First-principles data

According to rev-vdW-DF2, the reaction CHCHCHCHCH* + O* → CHCHCCHCH* + OH* on Rh(100) (remark: not checked against measurements) has a reaction energy with each species adsorbed separately of -0.44 eV. At the ωB97M-V//r2SCAN+rVV10 level, the reaction O-GaMe2* + OH → O-GaMe(OH)* + Me (ligand's substitution by a radical; following O-H* + GaMe3 → O-GaMe2* + CH4; the grafted Ga is bonded to one O and one OH of the surface) on hydroxylated β-Ga2O3(010) with 5.8 terminal and 5.8 bridging OH/nm² (1.37 nm² supercell) (remark: not checked against measurements) shows a reaction energy after desorption of the gaseous product, relative to the separated reactants of -1.51 eV, a reaction energy at the most stable site found, from separated reactants to separated products of -2.09 eV, an energy of the adsorbed products relative to the separated reactants, before desorption of -1.67 eV and a desorption energy of the gaseous product of 0.16 eV.